Calculated properties

HSE06 run on Pd3Se (Cmcm), (100) surface, 7.7 Å film (remark: doubtful: it includes the strain energy of another functional's geometry) finished: specific surface energy = 1.2 J m⁻²
HSEsol run on Pd₆CuZn₂(100) surface (Fmmm), 8.0-Å-thick slab (remark: doubtful: it includes the strain energy of another functional's geometry) finished: specific surface energy = 1.7 J m⁻²
optB88-vdW run on Sr3Al2Ge4 (C2/m), (110) surface, 7.9 Å film (remark: doubtful: it includes the strain energy of another functional's geometry) finished: specific surface energy = 0.8 J m⁻²
PBEsol run on Ti₈Ir₂Ga(001) surface (C2/m), 11.9-Å-thick slab finished: specific surface energy = 2.6 J m⁻²
HSE12s run on TaAu4 (I4/mmm), (110) surface, 6.2 Å film (remark: doubtful: it includes the strain energy of another functional's geometry) finished: specific surface energy = 1.4 J m⁻²
LDA+U run on KMnF3 (P21/m), (001) surface, 8.8 Å film (remark: not the ground state; doubtful: it includes the strain energy of another functional's geometry) finished: specific surface energy = 0.7 J m⁻²
HSE06 run on Nb₃AsP₂(010) surface (Fdd2), 10.7-Å-thick slab (remark: doubtful: it includes the strain energy of another functional's geometry) finished: specific surface energy = 2.2 J m⁻²
HSE06 run on RhCoNiAl₃(11-20) surface (P3m1), 4.1-Å-thick slab (remark: doubtful: it includes the strain energy of another functional's geometry) finished: specific surface energy = 2.0 J m⁻²